At the DFT (PBEsol) level, trigonal YAgZnP₂ (P3m1, trigonal) (at the lattice parameters of LaAgZnP₂) shows a compression modulus of 66 GPa.
At the DFT-LDA level, a nanosheet of HfSSe shows a cell length a of 3.621 Å, a mean nearest-neighbor separation of 2.551 Å, an out-of-plane distance between the outermost atoms of 2.995 Å, a minimum first-shell coordination distance d_min of Hf of 2.506 Å and a distance from Hf to its farthest first-shell neighbor of 2.641 Å.
According to rev-vdW-DF2, tetragonal RuPdSn₈ (I4̄c2, tetragonal) has a cell volume per atom of 24 Å³/atom.
At the LAK level, rhombohedral Co₈Ge₅Si₃ (R3, rhombohedral) (under 9 GPa) shows a cell volume per atom of 11 Å³/atom.